When MgGe2ZrO5 [P3m1] ((0001) plane strained biaxially by -0.75%) is calculated with r2SCAN+rVV10, the hole mass (harmonic mean over directions) is 4.378 m_e, the energy relative to the unstrained cell is 1.522 meV/atom and the mean in-plane stress, positive in tension is -2.167 GPa.
We ran GGA-PBE on Ge3Si3N8 [C2] (remark: doubtful) and found that its hole mass (harmonic mean over directions) is 1.503 m_e.
When α-PbO2-type GeO2 [Pbcn] is calculated with r²SCAN, the hole mass (harmonic mean over directions) is 0.951 m_e, the shear modulus (Hill average) is 148.7 GPa, the Young's modulus (Hill average) is 375.2 GPa, the Poisson's ratio (Hill average) is 0.262 and the longitudinal speed of sound in a polycrystal is 8.523 km/s. Experiment gives GeO2 (amorphous) a Poisson's ratio of 0.209 (298 K) and a longitudinal speed of sound of 3.61 km/s (290 K). Experiment gives GeO2 (amorphous, vitreous) a shear modulus of 18.9 GPa (77 K) and a Young's modulus of 43.3 GPa (298 K).
When ordered LiTa0.5Nb0.5O3 [R-3] (ε_[0001] = -1.2%, uniaxial) is calculated with GGA-PBEsol (remark: doubtful), the hole mass (harmonic mean over directions) is 1.663 m_e.
When Li6AsPO8 [P23] is calculated with DFT-LDA, the hole mass (harmonic mean over directions) is 1.880 m_e.
When GeSi2O6 [C2] (applied [100]–[010] shear of +4.5%) is calculated with GGA-PBE (remark: doubtful), the hole mass (harmonic mean over directions) is 3.533 m_e.
We ran rSCAN on Pb3F5Cl [Cmc21] (under 4.5 GPa pressure) and found that its hole mass (harmonic mean over directions) is 3.985 m_e.
We ran GLLB-SC on ordered PbS0.25Se0.25Te0.5 [C2/m] (remark: doubtful) and found that its hole mass (harmonic mean over directions) is 0.133 m_e.
When ordered PbSn4Se2.5Te2.5 [Cm] is calculated with r²SCAN (remark: doubtful: the gap is so narrow that the bands may be inverted), the hole mass (harmonic mean over directions) is 0.197 m_e.
We ran WC on TiCs2Br3I3 [R3m] and found that its hole mass (harmonic mean over directions) is 0.747 m_e.
We ran GGA-PBE on AlBi2ScO6 [R-3] and found that its hole mass (harmonic mean over directions) is 1.344 m_e.
When bromargyrite (AgBr) is calculated with GGA-PBEsol, the hole mass (harmonic mean over directions) is 0.496 m_e. Experimentally, AgBr (Fm-3m) has a hole mass of 0.79 m_e (single crystal, polaron mass; one of two values from band anisotropy, cyclotron resonance).
When LiSbS3 [R3c] is calculated with GGA-PBE, the hole mass (harmonic mean over directions) is 0.817 m_e.
We ran DFT-LDA on Sc2Ge2Se5 [P-3m1] and found that its hole mass (harmonic mean over directions) is 0.652 m_e, its shear modulus (Hill average) is 25.56 GPa, its Young's modulus (Hill average) is 64.57 GPa, its elastic constant C11 is 109.7 GPa and its elastic constant C12 is 28.75 GPa.
When ordered Mg0.5Cd0.5SnO3 [R3] is calculated with GGA-PBEsol, the hole mass (harmonic mean over directions) is 2.276 m_e.
We ran PBE+D3(BJ) on SnBi2CaO6 [R-3] ((0001) plane strained biaxially by -1.5%) (remark: doubtful) and found that its hole mass (harmonic mean over directions) is 6.668 m_e.
We ran GGA-PBEsol on Ti2PbBaO6 [P4/mmm] (at the lattice parameters of BaPbSn2O6) (remark: doubtful) and found that its hole mass (harmonic mean over directions) is 1.570 m_e.
We ran GGA-PBE on CdSnCs2I6 [P4/m] (biaxially strained by +1.5% in the (100) plane, cell otherwise fixed) and found that its hole mass (harmonic mean over directions) is 0.341 m_e, its energy relative to the unstrained cell is 2.266 meV/atom and its mean in-plane stress, positive in tension is 0.536 GPa.
We ran SCAN on ScAlO3 [R3c] and found that its hole mass (harmonic mean over directions) is 1.106 m_e.
We ran GGA-PBE on Sn3N4 [I-43d] (remark: doubtful) and found that its hole mass (harmonic mean over directions) is 1.514 m_e.
When HgGe2Br6 [P-3m1] is calculated with rSCAN (remark: doubtful), the hole mass (harmonic mean over directions) is 1.508 m_e.
We ran GGA-PBE on Ga2BiN3 [Cm] and found that its hole mass (harmonic mean over directions) is 1.336 m_e.
We ran PBE+D3(BJ) on ordered W0.5Mo0.5S1.75Se0.25 [Cm] ((100) plane strained biaxially by -2.4%) and found that its hole mass (harmonic mean over directions) is 0.846 m_e, its energy relative to the unstrained cell is 18.90 meV/atom and its mean in-plane stress, positive in tension is -7.427 GPa.
We ran GGA-PBE on SiSn [F-43m] (+2% uniaxial strain along [111], other dimensions held) (remark: doubtful: the gap is so narrow that the bands may be inverted) and found that its hole mass (harmonic mean over directions) is 0.040 m_e.
When PbCdSi2O7 [C2] is calculated with GGA-PBE, the hole mass (harmonic mean over directions) is 1.681 m_e.
We ran GGA-PBE on GeTiO3 [Amm2] and found that its hole mass (harmonic mean over directions) is 0.766 m_e.
We ran RPBE+D3 on defect chalcopyrite Al2CdTe4 ((001) plane strained biaxially by -3%) and found that its hole mass (harmonic mean over directions) is 0.281 m_e.
When Ta2LaYO8 [C2] is calculated with GGA-PBE, the hole mass (harmonic mean over directions) is 2.012 m_e.
We ran r²SCAN on jadeite (AlNaSi2O6) [C2/c] ((001) plane strained biaxially by -0.75%) (remark: doubtful) and found that its hole mass (harmonic mean over directions) is 2.700 m_e.
When alpha-GaN (biaxially strained by +2% in the (0001) plane, cell otherwise fixed) is calculated with GGA-PBE, the hole mass (harmonic mean over directions) is 0.315 m_e, the energy relative to the unstrained cell is 12.17 meV/atom and the mean in-plane stress, positive in tension is 7.935 GPa. As measured, unstrained GaN (hexagonal, P63mc) has a hole mass of 0.8 m_e (300 K).
When CsAu3Se2 [P-3m1] (on the lattice of CsAu3S2) is calculated with GGA-PBEsol, the hole mass (harmonic mean over directions) is 0.370 m_e, the shear modulus (Hill average) is 7.86 GPa, the Young's modulus (Hill average) is 20.49 GPa, the elastic constant C11 is 35.04 GPa and the elastic constant C12 is 14.51 GPa.
We ran GGA-PBEsol on Ga2MgS2Se2 [C2] and found that its hole mass (harmonic mean over directions) is 0.528 m_e.